Simulation summary

1. Fe2Co (No. 139), at 4 gigapascals: DFT (LDA) net magnetic moment μ 2.28 μB per atom
2. NiYScSiO6 (R3): TASK net magnetic moment μ 0.20 μB per atom
3. Heusler Co2FeSi, (001) in-plane biaxial strain of +0.75%: DFT-PBEsol net magnetic moment μ 1.32 μB per atom; vs experiment: unstrained Co2FeSi (full Heusler, Fm-3m): saturation moment per atom 1.48 μB
4. CrTiSi3C5 (P3m1), -0.5% biaxial strain in the (0001) plane: DFT-PBEsol net magnetic moment μ 0.20 μB per atom